formula; space group; system; method; remark; result
β1-AlCu3; Fm-3m, No. 225; lithium substitutional on copper (Li_Cu) (next to 4 Al and 4 Cu), 4.17% Li doping; DFT-HSE06; -; density of states within about 0.4 eV of the Fermi level 0.229 states/eV per atom
SrNbO3; R-3c; neutral O vacancy, 40-atom cell; DFT-PBEsol; -; density of states within about 0.4 eV of the Fermi level 0.304 states/eV per atom
cubic Laves phase Co2Yb; -; titanium substitutional on ytterbium (Ti_Yb), 25% Ti doping; PBEsol+SOC; 4f moments left out; "density of states within about 0.4 eV of the Fermi level 1.288 states/eV per atom; net spin moment of the cell 4.23 μB; largest spin moment on one atom 0.701 μB; largest orbital moment on one atom, in size 0.060 μB"
Mg2TaAlB8; P6/mmm; neutral Mg-on-Al antisite, 48-atom cell; vdW-DF-cx; -; density of states within about 0.4 eV of the Fermi level 0.167 states/eV per atom
Ge2Se3; C2/m, No. 12; -; rev-vdW-DF2; -; density of states within about 0.4 eV of the Fermi level 0.462 states/eV per atom
Ba2Ag3ZnAl4; P-4m2; neutral Zn-on-Al antisite (site 2 of 3), 40-atom cell; DFT-PBEsol; -; density of states within about 0.4 eV of the Fermi level 0.632 states/eV per atom
La-Cu-Zn-Al compound La2CuZn4Al3; P-4m2, No. 115; neutral lanthanum antisite on the zinc site (La_Zn) (site 3 of 3), cell size N_atoms = 30; r2SCAN+SOC; -; density of states within about 0.4 eV of the Fermi level 0.425 states/eV per atom
Y6Si2SbTe3; P-1, No. 2; neutral antimony antisite on the tellurium site (Sb_Te) (site 1 of 2), cell size N_atoms = 36; DFT (LDA); -; density of states within about 0.4 eV of the Fermi level 0.221 states/eV per atom
niobium telluride (Nb2Te); C2/m, No. 12; iodine substitutional on tellurium (I_Te) (site 2 of 2), 1 in every 12 substituted; DFT-PBEsol; -; density of states within about 0.4 eV of the Fermi level 0.630 states/eV per atom
L12 AuCu3; Pm-3m; Ag substituting for Cu, 1 in 24; BEEF-vdW; -; density of states within about 0.4 eV of the Fermi level 0.293 states/eV per atom
Ta-V-Ni compound Ta2V3Ni; R-3m, No. 166; neutral nickel vacancy defect (Va_Ni), cell size N_atoms = 24; DFT-PBEsol; -; density of states within about 0.4 eV of the Fermi level 1.181 states/eV per atom
palladium bismuth selenide (Pd5BiSe); P4/mmm, No. 123; neutral bismuth vacancy defect (Vac_Bi), cell size N_atoms = 28; DFT (LDA); doubtful: the average over energy may be far from the value at the Fermi level itself, and can even change the other way; density of states within about 0.4 eV of the Fermi level 0.592 states/eV per atom